L10 CuNi(110) surface, 7.1 Å slab; DFT (LDA) (remark: doubtful); electronic density of states near the Fermi level (within about 0.2 eV) 1.416 states/eV per atom